DFT results

MgHgZn<sub>2</sub>Te<sub>4</sub> (P-4m2, No. 115)
functional: HSE
calculated VBM–CBM gap: 1.59 eV

Pd<sub>2</sub>Tl<sub>3</sub> (P-3m1, No. 164), -0.8% biaxial strain in the (10-10) plane
functional: r²SCAN
calculated VBM–CBM gap: 0.00 eV

HfSnPtSe6 (R3), at 1.5 GPa
functional: HSE12s
calculated VBM–CBM gap: 1.08 eV

C<sub>3</sub>Si<sub>5</sub> (R3m, No. 160)
functional: MACE-MPA-0 (machine-learned potential)
V/N: 12.1 Å^3/atom